Simulation summary

r2SCAN+rVV10 gives monoclinic SnBiSbTe4 [P21/m, no. 11] a calculated band gap of 0.54 eV.
evGW0@r2SCAN predicts that orthorhombic Ca2Zr2S3O3 [Fmm2, no. 42] has a calculated band gap of 2.98 eV.